| compound | space group | method | crystallographic density Dx [g/cc] | signed distance to the hull of all other phases (positive above) [meV/atom] | total density of states (TDOS) at EF [per eV per atom] |
|---|---|---|---|---|---|
| monoclinic PdTa2Se6 | C2/m, #12 | optB86b-vdW | 7.84 | -18 | 0.18 |